Simulation summary

HSE06 gives Hg<sub>3</sub>ZrSe<sub>2</sub>Cl<sub>6</sub> in P-3m1 a computed minimum vertical gap between the valence and conduction bands of 4.07 eV, a computed band-gap energy (incl. SOC) of 3.87 eV and a computed direct gap E<sub>g</sub>,dir with spin-orbit coupling included of 4.04 eV.
HSE06 gives LaFeO<sub>4</sub> in I4<sub>1</sub>/amd a computed minimum vertical gap between the valence and conduction bands of 2.04 eV.
r²SCAN+rVV10 gives Na<sub>2</sub>Sr<sub>3</sub>ThS<sub>6</sub> in C2/m a computed minimum vertical gap between the valence and conduction bands of 3.20 eV and a computed band-gap energy (incl. SOC) of 2.97 eV.
r²SCAN+rVV10 gives K2LiTl3I6 in C2/m a computed minimum vertical gap between the valence and conduction bands of 3.18 eV and a computed band-gap energy (incl. SOC) of 2.82 eV.
HSE06 gives K<sub>2</sub>PbIn<sub>2</sub>O<sub>6</sub> in C2/m a computed minimum vertical gap between the valence and conduction bands of 3.19 eV, a computed band-gap energy (incl. SOC) of 3.13 eV and a computed direct gap E<sub>g</sub>,dir with spin-orbit coupling included of 3.18 eV.
HSE06 predicts that FeNpI<sub>6</sub> in P-31m has a computed minimum vertical gap between the valence and conduction bands of 1.83 eV.
r²SCAN+rVV10 predicts that Na<sub>3</sub>PrHo<sub>2</sub>Se<sub>6</sub> in C2/m (remark: 4f levels left out) has a computed minimum vertical gap between the valence and conduction bands of 2.56 eV.
HSE06 gives RaZnPH in P3m1 a computed minimum vertical gap between the valence and conduction bands of 2.30 eV, a computed band-gap energy (incl. SOC) of 2.10 eV and a computed direct gap E<sub>g</sub>,dir with spin-orbit coupling included of 2.29 eV.
HSE06 predicts that C<sub>4</sub>S<sub>6</sub> in P2<sub>1</sub>/c has a computed minimum vertical gap between the valence and conduction bands of 2.36 eV and a computed band-gap energy (incl. SOC) of 2.33 eV.
HSE06 predicts that K<sub>2</sub>GeO<sub>3</sub> in Cmc2<sub>1</sub> has a computed minimum vertical gap between the valence and conduction bands of 5.03 eV and a computed band-gap energy (incl. SOC) of 4.92 eV.
HSE06 predicts that Ra<sub>3</sub>P<sub>2</sub>S<sub>8</sub> in P-3m1 has a computed minimum vertical gap between the valence and conduction bands of 3.12 eV, a computed band-gap energy (incl. SOC) of 3.12 eV and a computed direct gap E<sub>g</sub>,dir with spin-orbit coupling included of 3.12 eV.
HSE06 gives PtH2Cl6 in C2/c a computed minimum vertical gap between the valence and conduction bands of 2.91 eV, a computed band-gap energy (incl. SOC) of 2.88 eV and a computed direct gap E<sub>g</sub>,dir with spin-orbit coupling included of 2.91 eV.